compound  case  method  remark  segregation energy at the most stable site, relative to the most stable site in bulk Cu (negative = bound) [eV]
C-doped Σ13 (510)[001] symmetric tilt GB in fcc Cu  segregant areal density 1.02 nm^-2  PBEsol  the same calculation in r2SCAN missed its lab check  -0.98